Simulation summary

Ca2Fe2Ge2C (space group C2/m, No. 12) by DFT-r2SCAN (remark: without LO-TO splitting) -> highest-frequency Γ mode without LO–TO splitting 861 cm⁻¹
SrPd2P2 (space group P4/mmm) by DFT-HSE06 -> near-Fermi-level density of states (DOS, window half-width ≈ 0.2 eV) 0.264 states/eV per atom
MnCo3Ni (space group Cm) by DFT-PBEsol (remark: doubtful: the run may have ended in a false, metastable or unconverged electronic or spin state) -> B0 240 GPa
CN2OS2 (space group P212121), at 1 GPa by rVV10 -> volume 16.1 Å^3/atom